{"formula": "ordered PtS0.5Se1.5", "case": "neutral missing Pt atom (next to 2 S and 4 Se) in a sheet, 24 atoms/cell", "xc": "GGA-PBEsol", "valence band maximum below the vacuum level [eV]": 5.3}
{"formula": "monoclinic ordered InP0.4As0.6", "sg": "No. 5", "xc": "HSE06 hybrid DFT", "shortest interatomic distance [Å]": 2.562}